Computed values

According to PBEsol on HSE06 geometries, the boron-germanium pair (B_{Al}–Ge_{Al}) in wurtzite aluminium nitride (charge 0, spin 1/2, about C1 symmetry, nucleus: Al with 4 N at 1.88 to 1.89 Å, 3.18 Å from the atom with the most spin) (remark: this charge is never the stable one) has a ²⁷Al quadrupolar coupling constant of 1.50 MHz and a spin density integrated over the atom's Voronoi cell of 0.010 electrons.